Within CCSD(T)//ωB97X-D3(BJ), the InH + O⁺ + 2e⁻ channel in the electron ionization of gas-phase In(O)H (remark: not checked against measurements) is found to have a thermochemical threshold at 0 K of 16.92 eV.
Within PBE0-D3(BJ)//ωB97X-D3(BJ), the gas-phase dissociative electron attachment e⁻ + GeEt → Ge⁻ + C2H5 (remark: not checked against measurements) is found to have a thermochemical threshold at 0 K of 1.09 eV.
electron-impact cracking of MgH₂ gas to MgH⁺ + H + 2e⁻ was studied in CCSD(T)//ωB97X-D3(BJ) (remark: not checked against measurements), where its thermochemical threshold at 0 K equals 9.91 eV.
the gas-phase dissociative ionization e⁻ + AlHI → AlH + I⁺ + 2 e⁻ was studied in r2SCAN-D4//ωB97X-D3(BJ) (remark: not checked against measurements), where its thermochemical threshold at 0 K equals 12.94 eV.
the B(NH₂) + H⁺ + 2e⁻ channel in the electron ionization of gas-phase BH(NH₂) was studied in B2GP-PLYP-D3(BJ)//ωB97X-D3(BJ) (remark: not checked against measurements), where its thermochemical threshold at 0 K equals 16.59 eV.
the gas-phase dissociative ionization e⁻ + ScCl2(SMe) → ScCl2 + SMe⁺ + 2 e⁻ was studied in ωB97M-V//ωB97X-D3(BJ) (remark: not checked against measurements; unsure, as CCSD(T) disagrees), where its thermochemical threshold at 0 K equals 12.80 eV.
the gas-phase ion-pair formation e⁻ + SnH2(NHMe2) → SnH(NHMe2)⁺ + H⁻ + e⁻ was studied in ωB97M-V//ωB97X-D3(BJ) (remark: not checked against measurements), where its thermochemical threshold at 0 K equals 7.91 eV.
the gas-phase dissociative ionization e⁻ + Hdmap → CH3CH(CH2)OH⁺ (rearranged) + NMe2 + 2 e⁻ (parent molecule: 1-dimethylamino-2-propanol) was studied in CCSD(T)//ωB97X-D3(BJ), where its thermochemical threshold at 0 K equals 9.32 eV.
the gas-phase dissociative electron attachment e⁻ + SiMe2(SiH3) → SiMe2⁻ + SiH3 was studied in ωB97M-V//ωB97X-D3(BJ) (remark: not checked against measurements), where its thermochemical threshold at 0 K equals 1.83 eV.
the polar dissociation of an isolated Si₂F₆ molecule to SiF₃SiF₂⁺ and F⁻ by electron impact (parent molecule: hexafluorodisilane) was studied in ωB97M-V//ωB97X-D3(BJ) (remark: not checked against measurements), where its thermochemical threshold at 0 K equals 11.61 eV.
dissociative electron attachment to gas-phase As(SiH₃)₃ producing As(SiH₃)₂⁻ and SiH₃ was studied in CCSD(T)//ωB97X-D3(BJ) (remark: not checked against measurements), where its thermochemical threshold at 0 K equals 0.63 eV.
the gas-phase ion-pair formation e⁻ + MoCl4(NCMe)2 → MoCl3(NCMe)2⁺ + Cl⁻ + e⁻ (NCMe: acetonitrile) was studied in PBE0-D3(BJ)//ωB97X-D3(BJ) (remark: not checked against measurements), where its thermochemical threshold at 0 K equals 5.34 eV.
H⁻ formation from gaseous SnH₂(SiH₃) by electron-induced ion-pair dissociation, leaving a rearranged SnH(SiH₃)⁺ fragment was studied in ωB97M-V//ωB97X-D3(BJ) (remark: not checked against measurements), where its thermochemical threshold at 0 K equals 8.72 eV.
Within PBE0-D3(BJ)//ωB97X-D3(BJ), the gas-phase dissociative ionization e⁻ + SbO(OH)2 → Sb(OH)2 + O⁺ + 2 e⁻ (remark: not checked against measurements) is found to have a thermochemical threshold at 0 K of 17.05 eV.
the gas-phase ion-pair formation e⁻ + RhMeCl → RhMe⁺ + Cl⁻ + e⁻ was studied in PBE0-D3(BJ)//ωB97X-D3(BJ) (remark: not checked against measurements), where its thermochemical threshold at 0 K equals 7.69 eV.
Within B2GP-PLYP-D3(BJ)//ωB97X-D3(BJ), the reaction V(O)H₂(g) + e⁻ → VH₂⁻(g) + O(g) (remark: not checked against measurements) is found to have a thermochemical threshold at 0 K of 5.96 eV.
the gas-phase dissociative ionization e⁻ + BMe2(PH3) → BMe2⁺ + PH3 + 2 e⁻ was studied in ωB97M-V//ωB97X-D3(BJ) (remark: not checked against measurements), where its thermochemical threshold at 0 K equals 6.73 eV.
the gas-phase dissociative electron attachment e⁻ + CoS2 → CoS + S⁻ was studied in CCSD(T)//ωB97X-D3(BJ) (remark: not checked against measurements; a ground state's spin is unsure), where its thermochemical threshold at 0 K equals 0.43 eV.
Within B2GP-PLYP-D3(BJ)//ωB97X-D3(BJ), the gas-phase ion-pair formation e⁻ + HfF4(SMe2) → HfF4⁻ + Me2S⁺ + e⁻ (remark: not checked against measurements) is found to have a thermochemical threshold at 0 K of 8.97 eV.
the gas-phase ion-pair formation e⁻ + CF3CHF → CF3CH⁺ (rearranged) + F⁻ + e⁻ (parent molecule: 1,2,2,2-tetrafluoroethyl radical) was studied in ωB97M-V//ωB97X-D3(BJ) (remark: not checked against measurements), where its thermochemical threshold at 0 K equals 9.38 eV.
Within PBE0-D3(BJ)//ωB97X-D3(BJ), the gas-phase dissociative ionization e⁻ + MoO2(NEt2) → MoO(NEt2)⁺ (rearranged) + O + 2 e⁻ (remark: not checked against measurements) is found to have a thermochemical threshold at 0 K of 13.11 eV.
Within PBE0-D3(BJ)//ωB97X-D3(BJ), dissociative electron attachment to gas-phase Mo(PF₃)₄ producing Mo(PF₃)₃⁻ and PF₃ (remark: not checked against measurements) is found to have a thermochemical threshold at 0 K of -0.15 eV.
Within ωB97M-V//ωB97X-D3(BJ), electron-impact cracking of MoOBr₂ gas to MoBr₂⁺ + O + 2e⁻ (remark: not checked against measurements) is found to have a thermochemical threshold at 0 K of 15.04 eV.
Within CCSD(T)//ωB97X-D3(BJ), the gas-phase dissociative ionization e⁻ + InMe2(OH) → InMe2 + OH⁺ + 2 e⁻ (remark: not checked against measurements) is found to have a thermochemical threshold at 0 K of 16.97 eV.
Within B2GP-PLYP-D3(BJ)//ωB97X-D3(BJ), the gas-phase dissociative ionization e⁻ + MoSF2 → MoF2⁺ + S + 2 e⁻ (remark: not checked against measurements; spin-contaminated) is found to have a thermochemical threshold at 0 K of 13.43 eV.
the gas-phase dissociative ionization e⁻ + GeH2Et2 → GeH2Et + C2H5⁺ + 2 e⁻ was studied in ωB97M-V//ωB97X-D3(BJ) (remark: not checked against measurements), where its thermochemical threshold at 0 K equals 11.16 eV.
the ionizing electron–SnF₂(NH₂)₂ collision in the gas phase that yields the SnF₂(NH₂) cation, a neutral NH₂ fragment and 2 free electrons was studied in B2GP-PLYP-D3(BJ)//ωB97X-D3(BJ) (remark: not checked against measurements; a structure keeps a stray imaginary mode), where its thermochemical threshold at 0 K equals 11.85 eV.
Within r2SCAN-D4//ωB97X-D3(BJ), the gas-phase ion-pair formation e⁻ + Co(CO)(NO)(N2) → Co(NO)(N2)⁻ + CO⁺ + e⁻ (remark: not checked against measurements) is found to have a thermochemical threshold at 0 K of 14.25 eV.
the gas-phase dissociative electron attachment e⁻ + C2F3Br → C2F3 + Br⁻ (parent molecule: bromotrifluoroethylene) was studied in CCSD(T)//ωB97X-D3(BJ) (remark: not checked against measurements), where its thermochemical threshold at 0 K equals 0.21 eV.
electron-impact cracking of ZrF₂(OH)₂ gas to ZrF(OH)₂⁺ + F + 2e⁻ was studied in PBE0-D3(BJ)//ωB97X-D3(BJ) (remark: not checked against measurements), where its thermochemical threshold at 0 K equals 13.36 eV.
the gas-phase dissociative ionization e⁻ + GeH3Cl → GeH2Cl⁺ + H + 2 e⁻ was studied in B2GP-PLYP-D3(BJ)//ωB97X-D3(BJ) (remark: not checked against measurements), where its thermochemical threshold at 0 K equals 11.39 eV.
the CH₂ICF₂ + F⁺ + 2e⁻ channel in the electron ionization of gas-phase CF₃CH₂I (parent molecule: 1,1,1-trifluoro-2-iodoethane) was studied in ωB97M-V//ωB97X-D3(BJ), where its thermochemical threshold at 0 K equals 22.66 eV.